Simulation summary

At the DFT (r2SCAN) level, a thin (101)-oriented layer of V-W-Ru compound V5W4Ru (about 9 Å thick ({510} on the underlying cubic axes), with Cr for the outermost V) shows a magnetic moment of 0.07 μB per atom.

According to DFT (LDA), the (11-20) face of Ru-Rh-Co-Al compound RuRhCoAl [#156] (6.8 Å film) has a magnetic moment of 0.56 μB per atom.

At the DFT (r2SCAN) level, a thin (010)-oriented layer of Ba-Au compound Ba3Au4 (about 12 Å thick, with Ni for the outermost Au) shows a magnetic moment of 0.03 μB per atom.

At the HISS level, the Pt-Ni compound Pt2Ni3 [#6] shows a magnetic moment of 0.79 μB per atom.

At the hybrid DFT (HSE06) level, Co2Cu2Al [I4/mmm] (remark: doubtful: the run may have ended in a false, metastable or unconverged electronic or spin state) shows a magnetic moment of 0.61 μB per atom.

According to DFT-PBEsol, the (10-10) surface of ErCuPb [P63mc] (3.9 Å film) has a magnetic moment of 0.84 μB per atom.

At the DFT (r2SCAN) level, the (010) surface of V3B4 [Immm] (6.0 Å film) shows a magnetic moment of 0.29 μB per atom.

At the DFT-PBEsol level, magnesium zinc nickel oxide (Mg2ZnNiO4) [#6] shows a magnetic moment of 0.25 μB per atom.

According to hybrid DFT (HSE06), a thin (001)-oriented layer of Co-Pt-Ni compound Co2PtNi2 (about 8 Å thick ({110} on the underlying tetragonal axes), with Fe for the outermost Co) has a magnetic moment of 1.57 μB per atom.

According to r2SCAN+rVV10, iron monoaluminide [#74] has a magnetic moment of 1.09 μB per atom.

At the LDA+U level, the (001) surface of LiFeSn2O6 [C2/c] (11.0 Å film) (remark: not the ground state) shows a magnetic moment of 0.50 μB per atom.

According to hybrid DFT (HSE06), a two-dimensional crystal of manganese nickel sulfide (MnNiS4) [#12] (2 layers) has a magnetic moment of 0.50 μB per atom.

According to DFT-PBEsol, the (100) surface of Fe4Pt3Pd2 [C2/m] (8.0 Å film) has a magnetic moment of 1.58 μB per atom.

At the DFT-PBEsol level, a thin (110)-oriented layer of cerium dicarbide (about 10 Å thick, with Sr for the outermost Ce) shows a magnetic moment of 0.06 μB per atom.

According to DFT-PBEsol, the (100) face of barium iron phosphide (BaFeP) [#129] (5.7 Å film) has a magnetic moment of 0.20 μB per atom.

At the DFT-PBEsol level, the (010) face of La-Fe-Au compound La3FeAu [#12] (5.7 Å film) shows a magnetic moment of 0.00 μB per atom.

According to DFT (r2SCAN), the (110) face of Ni-Cu compound Ni8Cu [#139] (15.6 Å film) has a magnetic moment of 0.64 μB per atom.

At the hybrid DFT (HSE06) level, double perovskite La2ZnIrO6 shows a magnetic moment of 0.10 μB per atom.

At the DFT-PBEsol level, MnCoO4 [Imma] shows a magnetic moment of 0.66 μB per atom.

According to hybrid DFT (HSE06), the (010) surface of Ag2Cu2TeO6 [C2/m] (4.4 Å film) (remark: not the ground state) has a magnetic moment of 0.18 μB per atom.

At the HISS level, the (100) surface of W4Mn [I4/m] (6.9 Å film) shows a magnetic moment of 0.69 μB per atom.

According to hybrid DFT (HSE06), the (11-20) surface of RuCo2Ag [P3m1] (6.6 Å film) has a magnetic moment of 1.37 μB per atom.

At the hybrid DFT (HSE06) level, the (110) face of tungsten vanadium oxide (WVO4) [#109] (4.7 Å film) shows a magnetic moment of 0.17 μB per atom.

At the DFT-PBEsol level, InCrBF6 [#1] shows a magnetic moment of 0.44 μB per atom.

At the DFT-PBEsol level, the (110) face of iridium cobalt germanide (IrCoGe2) [#123] (4.1 Å film) shows a magnetic moment of 0.26 μB per atom.

At the rVV10 level, a two-dimensional crystal of hafnium zirconium vanadium sulfide (HfZrV2S8) [#12] (1 layer) shows a magnetic moment of 0.17 μB per atom.

According to WC, a (110) film of MnAu8Cu2 (about 8 Å thick (on the ordered crystal's own axes), with Ag for the outermost Au) has a magnetic moment of 0.40 μB per atom.

According to DFT-PBEsol, the (010) face of barium cobalt nitride (Ba2CoN2) [#12] (5.6 Å film) has a magnetic moment of 0.31 μB per atom.

According to DFT (LDA), a (010) film of PtNi2 (about 11 Å thick, with Pd for the outermost Ni) has a magnetic moment of 0.48 μB per atom.

At the DFT (r2SCAN) level, copper cobalt selenide (Cu3CoSe4) [#215] shows a magnetic moment of 0.47 μB per atom.

At the DFT-PBEsol level, a thin (110)-oriented layer of titanium telluride (Ti3Te4) (about 7 Å thick, with S for the outermost Te) shows a magnetic moment of 0.10 μB per atom.

According to DFT (r2SCAN), the (100) face of lutetium manganese germanide (LuMn2Ge2) [#139] (7.7 Å film) has a magnetic moment of 1.44 μB per atom.